DFT results

HSEsol predicts that Mg2Sc2InGaC4 (I-42m) (remark: doubtful: it includes the strain energy of another functional's geometry) has an excess enthalpy over a mechanical mixture of P-4m2 MgScInC2 and P-4m2 MgScGaC2 of 5.315 meV/atom.